Task: estimate the r²SCAN+rVV10 result for partially Br-substituted Ge(100)-(2×1):H (one H per dimer atom, 1.6 H nm⁻² exchanged for Br) (1.28 nm² surface cell) (remark: from a provisional projection).
Answer: mean Br-Ge ICOHP (added Br bonded to 1 Ge) -5.49 eV and mean Br-Ge bond order ICOBI (added Br bonded to 1 Ge) 0.88